| compound | symmetry | case | functional | density of states within about 0.2 eV of the Fermi energy [states/eV per atom] |
|---|---|---|---|---|
| Ta$_2$NbIr$_3$Ga$_3$ | No. 38 | fixed Ta$_2$NbIr$_3$Al$_3$ cell | r2SCAN | 0.356 |
| InGa2BSb4 | R3m | at 4 GPa | r²SCAN+SOC | 0.055 |